DFT results

monoclinic Nb$_{2}$Mo$_{2}$Se$_{3}$S$_{3}$ in #6 was studied in LAK (remark: doubtful: it includes the strain energy of another functional's geometry), where its E$_{mix}$ (ref. NbMoSe$_{3}$ and NbMoS$_{3}$, both P21/m) equals 13.19 meV atom⁻¹.